- bare Mo(110) versus amorphous Ta2O5 with 4.7 OH per nm², initial uptake of MoCl5 after the inhibitor 3-hexyne (100 Pa; a full layer wherever it stays), precursor at 10 Pa: transition-state theory on optB88-vdW//r2SCAN+rVV10 (no better than guessing on published processes) (remark: r2SCAN+rVV10 missed its lab check on sticking probabilities; first steps on ideal surfaces, not a film's selectivity; one patch of a glass that a learned potential made; the limits are for a further step that takes 1 s or no time; the slab has a lower form; this approach missed its lab check on selectivity; uptake on Mo(110) is rough; uptake on Ta2O5 may be too high) lower limit of log_10[R$_{uptake}$(Mo(110))/R$_{uptake}$(Ta$_{2}$O$_{5}$)] at 400 °C -4.6, lower limit of log_10[R$_{uptake}$(Mo(110))/R$_{uptake}$(Ta$_{2}$O$_{5}$)] at 550 °C -7.0, upper bound for the uptake rate on Mo(110) relative to that on Ta$_{2}$O$_{5}$, as log10, at 400 °C -0.1, upper bound for the uptake rate on Mo(110) relative to that on Ta$_{2}$O$_{5}$, as log10, at 550 °C -0.4
- the reaction MoH(CO)3* → MoH(CO)2* + CO* on Mo(110): rev-vdW-DF2 breaking Mo-C bond distance at the TS 2.84 angstrom, magnitude of the TS imaginary frequency with the slab atoms held fixed 49 cm⁻¹, net adsorbate charge at the transition state from Bader analysis -2.87 e, ZPE(TS) − ZPE(reactant state) -0.01 eV
- unimolecular gas-phase decomposition of Ni(CO) to Ni + CO: CCSD(T)//ωB97X-D3(BJ) (remark: not checked against measurements; some of this molecule's thresholds have a large triples correction) bond dissociation energy D_0 2.01 eV
- methylated amorphous SiO$_{2}$ as a model for SiOCH, with 2.8 Si–CH$_{3}$ nm⁻² and 1.4 OH nm⁻², reaction O-H* + SiH3(NSi2H6) → O-SiH3* + disilazane, 1.45 nm² cell: optB88-vdW//r2SCAN+rVV10 (remark: not checked against measurements; one patch of a glass that a learned potential made; the slab may have a lower form) reaction energy from the separated reactants to the adsorbed products -1.15 eV, reaction energy including product desorption, relative to the separated reactants -0.63 eV, desorption energy E$_{des}$ of the gas-phase product 0.52 eV
- monoclinic hafnium oxide (P2$_{1}$/c, no. 14), Br-on-O substitution, on the O site with 3 Hf neighbours at a mean 2.08 Å, net spin 1 μB at charge +4 and 0 μB at charge +3: HSE (remark: it has rearranged away from the named sites; one charge is never the lowest (negative U); such energies were too low in their lab check) photon energy of vertical emission on electron capture at charge +4, if radiative 4.40 eV
- AlEt3 adsorbed on Si(111), with one H on each top Si atom, coverage 0.87 per nm², intact: RPBE-D3//r2SCAN+rVV10 (remark: not checked against measurements; counts from the monomer, though the vapour can be largely dimers) adsorption energy (negative if bound) -0.57 eV
- an extra O atom in amorphous MoN, mean over cells, without zero-point energy: r²SCAN (remark: not checked against measurements; a most stable site has a host atom moved to another place, and a lower one may have been missed; a learned potential made the glass) solution energy per atom at the energetically most favourable site, relative to spin-triplet O$_{2}$(g) -3.11 eV
- the aqueous reaction HF + Y(OH)2(OYF(OH)(H2O))(H2O) → YF2(OH)(H2O) + Y(OH)3(H2O), undissociated molecules at 1 mol/L in pure water, no explicit solvent: ωB97M-V/SMD//B3LYP-D4 (remark: checked against only a few measurements; the continuum hydrates HF too weakly) reaction free energy at 25 °C -32.6 kJ/mol, electronic energy of reaction -14.5 kJ/mol
- amorphous gallium-zinc oxide (1:1 Ga:Zn), O atom (bonded to 2 Ga and 1 Zn; 3.44 Å from the defect) at interstitial H (charge -1; as H on metal; nearest metals Zn at 1.6 Å, Ga at 2.2 Å, Ga at 2.4 Å, Ga at 2.9 Å and Ga at 3.0 Å): HSE06 on r2SCAN geometries (remark: such values missed their lab check; a learned potential made the glass; usually not the lowest form at this charge) ¹⁷O NMR quadrupolar coupling parameter C_Q 4.91 MHz
- aqueous conversion of [BaF(OH)(H2O)7] (distorted tricapped trigonal prismatic, singlet) to [BaF(OH)(H2O)6] (square antiprismatic, singlet), balanced by liquid water: PBE0-D3(BJ)/SMD//B3LYP-D4 with no outer waters (remark: not checked against measurements) standard free energy change ΔG° at 25 °C -19.0 kJ/mol
- low-density amorphous InGaZnO$_{4}$ (5.24 g/cm³), O atom (bonded to 3 Ga; 3.87 Å from the defect) at an O vacancy (charge 0; the missing O was bonded to 2 In and 1 Ga; nearest metals In at 1.7 Å, In at 1.8 Å, Ga at 2.2 Å, Ga at 2.9 Å and In at 3.4 Å): LAK on r2SCAN geometries (remark: such values missed their lab check; a learned potential made the glass) ¹⁷O NMR quadrupolar coupling parameter C_Q 4.47 MHz
- Ti$_{5}$Si$_{3}$ (pentatitanium trisilicide) (P6$_{3}$/mcm, no. 193), 0.2 at.% excess Si: r2SCAN + dilute-defect thermodynamics (remark: this method missed its lab check on diffusion in compounds; a lower path may exist; uses lower magnetic states in which it wasn't relaxed) apparent basal-plane diffusion activation energy at 300 °C, Si antisite–vacancy complex mechanism, formation plus migration 5.46 eV, apparent basal-plane diffusion activation energy at 300 °C, Ti antisite–vacancy complex mechanism, formation plus migration 11.10 eV, Q$_{eff}$ (E$_{f}$ + E$_{m}$) for diffusion via Si interstitials, ⊥ c, 300 °C 4.59 eV, Q$_{eff}$ (E$_{f}$ + E$_{m}$) for diffusion via Ti interstitials, ⊥ c, 300 °C 6.41 eV
- OH-terminated a-MoO$_{3}$ (4.1 OH/nm²) as a model for molybdenum native oxide, reaction Ru(tmm)(CO)3 → C7H5O3Ru* + H* (by C-H scission; Ru(tmm)(CO)3 = tricarbonyl(trimethylenemethane)ruthenium), 1.46 nm² cell: r2SCAN+rVV10 (remark: not checked against measurements; one patch of a glass that a learned potential made) reaction energy from the separated reactants to the adsorbed products -1.22 eV
- overall reaction Ru(CO)$_{5}$ (g) → Ru (s) + 5 CO (g): optB88-vdW//rev-vdW-DF2 (remark: this method missed its lab check, putting depositions too far uphill) ΔE$_{elec}$ of reaction 3.33 eV, reaction free energy at 200 °C with each gas at 1 bar 0.40 eV, reaction free energy at 300 °C with each gas at 1 bar -0.15 eV, reaction free energy at 400 °C with each gas at 1 bar -0.70 eV
- a-Si$_{3}$N$_{4}$ with an areal density of 4.3 per nm² for NH$_{2}$ and 4.3 per nm² for NH, reaction N-H* + HfCl4 → N-HfCl3* + HCl at a full inhibitor layer of butanal (bound by butanal → C4H8O*; 0.9 per nm²), 1.16 nm² cell, gas at 10 Pa: transition-state theory on rev-vdW-DF2//r2SCAN+rVV10 (remark: not checked against measurements; from a constrained structure, not a true saddle; its edge-sharing tetrahedra may be unusually reactive; one patch of a glass that a learned potential made; the slab has a lower form; with estimated vibrations) activation energy of the reaction from the adsorbed state, from the local Arrhenius slope at 250 °C 0.65 eV, log10(k/s⁻¹) from the adsorbed state at 250 °C 6.9, log10 k$_{r}$ (reverse reaction, k$_{r}$ in s⁻¹) at 250 °C 12.4, log10 of the fraction of impinging molecules that react at 250 °C 0.0
- amorphous Al2O3 with 7.2 OH per nm², carrying the product of MoCl5 → MoCl4* + Cl* (with one of the surface's O pulled off it and onto the Mo in the product's settled form, so that the unit has no bond to the surface), H2 adsorbed, 1.11 nm² cell: HSE06-D3(BJ)//r2SCAN+rVV10 (remark: not checked against measurements; one patch of a glass that a learned potential made; the precursor's own reaction is doubtful; the slab has a lower form) molecular adsorption energy (negative if bound) -0.08 eV